DFT results

(10-10)-oriented ZnO surface, d_slab = 14.2 Å; r2SCANh+D4; electron affinity: 4.52 eV; vs observed: electron affinity = 4.6 eV (single crystal, (10-10) face, sputtered and annealed, extrapolated to time zero after annealing, ARUPS)
(110)-oriented GeSiO4 surface in C2221, #20, d_slab = 15.2 Å; HSE06@PBE; electron affinity: 3.62 eV
GeS2 in P42/nmc, sheet, 2 layers; r2SCAN+D3(BJ); electron affinity: 4.21 eV
Lu2O3 in P-3m1, (0001) surface, 11.3 Å film; r²SCAN; electron affinity: 2.25 eV; vs observed: Lu2O3 (Ia-3): electron affinity = 2 eV
(101)-oriented Cs2SnBr2I4 surface in I4/mmm, #139, d_slab = 6.8 Å; HSE06@PBE; electron affinity: 4.76 eV
(110)-oriented AlAs surface, d_slab = 14.1 Å; HSE06@PBE; electron affinity: 4.28 eV; vs observed: AlAs (zincblende, F-43m): electron affinity = 3.51 eV (298 K)
As2Se3 in P21/c, #14, two-dimensional structure, thickness 1 layer; PBE+D3(BJ); electron affinity: 3.80 eV
galena (PbS) in Fm-3m, (001) surface, 8.9 Å film; PBE; electron affinity: 3.42 eV; vs observed: PbS (Fm-3m): electron affinity = 4.6 eV (300 K)
monoclinic HfO2 in P21/c, (010) surface, 10.3 Å film; optB88-vdW; electron affinity: 1.72 eV; vs observed: HfO2 (phase not stated): electron affinity = 2.7 eV
InGaN2, thin film exposing the (11-20) face, roughly 8 angstroms thick, using the ordered phase's crystallographic axes; PBEsol; electron affinity: 4.69 eV
RbKCl2 in R-3m, (11-20) surface, 9.0 Å film; PBEsol; electron affinity: 1.39 eV
Sb2Te3 in R-3m, #166, two-dimensional structure, 3L; LDA; electron affinity: 4.63 eV
B6P5N, sheet; PBEsol; electron affinity: 3.98 eV
(11-20)-oriented SnSi3 surface in R3m, #160, hydrogen-terminated film, 8.1 Å thick; PBE; electron affinity: 3.51 eV
(11-20)-oriented alpha-NaFeO2-type KBiS2 surface, d_slab = 10.4 Å; r²SCAN; electron affinity: 3.02 eV
(110)-oriented SnSiO4 surface in C2221, #20, d_slab = 15.3 Å; PBEsol; electron affinity: 5.77 eV